DFT results

amorphous Ga-Zn mixed oxide with a molar Ga-to-Zn ratio of 1:2, O atom (of a hydroxyl; neighbours Zn at 1.97 Å (which has 4 O), Zn at 2.07 Å (4 O), Zn at 2.08 Å (4 O); H at 0.973 Å; 0.97 Å from the defect) at interstitial H (charge +1; as a hydroxyl; nearest metals Zn at 2.5 Å, Zn at 2.5 Å, Zn at 2.5 Å, Zn at 2.8 Å and Zn at 2.8 Å), spectrum broadened by 1 eV, photon energies calibrated using the experimental ZnO peak by LAK with a full core hole on r2SCAN geometries (remark: such values missed their lab check; a learned potential made the glass) => O K-edge absorption onset at a cross section of 0.25 Mb 534.18 eV, spectral centroid Ec of the oxygen K-edge absorption in the range 528 to 548 eV 539.22 eV, E_peak (O K-edge XAS, peak 1 of 4) 536.0 eV, photon energy of O K-edge absorption peak 2 of 4 538.5 eV, O K-edge absorption peak energy (3rd of 4 peaks) 541.3 eV, energy position of peak 4 of 4 in the O K-edge X-ray absorption near-edge structure 544.5 eV